Simulation summary

At the HSE level, a regular Ge-Ge bond near the interface of nitrided GeO2 on Ge(001) (1.1 Å into the Ge from interface 2) (remark: one site in one model; one charge is only metastable; its rebonding leaves an atom further out short of a bond; this method missed its lab check) shows a (+1/0) charge transition level above the Ge VBM of -1.27 eV.